Task: estimate the PET-OMAD-S (machine-learned potential) result for VMo2NbSe8 (P2/m).
Answer: frequency of the lowest Γ-point optical mode (negative values denote imaginary frequencies) 81.61 1/cm

Task: estimate the SevenNet-0 (machine-learned potential) result for YCuGa (C2/m).
Answer: frequency of the lowest Γ-point optical mode (negative values denote imaginary frequencies) 60.33 1/cm

Q: What does AM05 give for CsK2I3 (P-3m1)?
A: The frequency of the lowest Γ-point optical mode (negative values denote imaginary frequencies) is 32.80 1/cm.

Task: estimate the DFT (LDA) result for PuSi2 (P6/mmm) (remark: not the ground state).
Answer: frequency of the lowest Γ-point optical mode (negative values denote imaginary frequencies) 121.3 1/cm